Simulation summary

| Formula | System | Theory | Remark | Result |
|---|---|---|---|---|
| gaseous ZrF4(NHMe2) | name: (dimethylamine)tetrafluorozirconium | binary-encounter-Bethe (BEB) theory on G0W0 levels//ωB97X-D3(BJ) | not checked against measurements | total ionisation cross section σ_ion for 12 eV electrons 0.0297 Å²; total ionisation cross section σ_ion for 15 eV electrons 0.455 Å²; total ionisation cross section σ_ion for 20 eV electrons 3.46 Å²; total ionisation cross section σ_ion for 30 eV electrons 8.62 Å²; total ionisation cross section σ_ion for 50 eV electrons 13.9 Å²; total ionisation cross section σ_ion for 70 eV electrons 15.8 Å² |
| CH3OH* → CH2OH* + H* on ethylbenzene-precovered Mo(321) (1.2 molecules/nm²) | 1.67 nm² cell, PhEt: ethylbenzene | optB88-vdW//rev-vdW-DF2 | the same calculation in rev-vdW-DF2 missed its lab check on clean surfaces' barriers | E_a from the adsorbed reactant 0.72 eV; activation energy of the reverse reaction from the separately adsorbed products 1.34 eV |